formula & symmetry & case & theory & remark & result \\
\hline
AlNaSe2 & I4/mcm, no. 140 & (110) face & band alignment in G0W0 (on r2SCAN's bands) & about 2.1 eV more on a face of like energy & IP (G0W0) 5.39 eV; G0W0 electron affinity of the most stable surface 1.32 eV \\
ZrMg2O4 & Pbam, no. 55 & (111) face & G0W0@r2SCAN, with the vacuum from r2SCAN & - & IP (G0W0) 7.65 eV; electron affinity χ at the G_0W_0 level 1.09 eV \\
chalcopyrite BeSiAs2 & I-42d, no. 122 & (110) face & band alignment in G0W0 (on r2SCAN's bands) & - & IP (G0W0) 6.10 eV; G0W0 electron affinity of the most stable surface 4.17 eV \\
Hg2O4N & P21/c, no. 14 & (102) face & band alignment in G0W0 (on r2SCAN's bands) & - & IP (G0W0) 7.70 eV; G0W0 electron affinity of the most stable surface 4.70 eV \\
In2GeSe & I-42d, no. 122 & (110) face, against: InP & band alignment in G0W0 (on r2SCAN's bands) & - & IP (G0W0) 5.53 eV; electron affinity χ at the G_0W_0 level 5.13 eV; E_CBM − E_CBM(InP) at the G₀W₀ level -0.59 eV; G0W0 hole injection barrier from InP -0.46 eV; G0W0 limiting barrier height from InP -0.59 eV \\
SrAu2Se2 & I41/amd & (103) surface, against: water & G0W0@r2SCAN, with the vacuum from r2SCAN & - & IP (G0W0) 6.06 eV; electron affinity χ at the G_0W_0 level 3.25 eV \\
Sn2Be2As3P & C2, no. 5 & (11-1) face & band alignment in G0W0 (on r2SCAN's bands) & - & IP (G0W0) 5.79 eV; G0W0 electron affinity of the most stable surface 4.25 eV \\
PbAg2Se2 & P-3m1, no. 164 & (10-11) face & band alignment in G0W0 (on r2SCAN's bands) & - & IP (G0W0) 5.54 eV; G0W0 electron affinity of the most stable surface 4.65 eV \\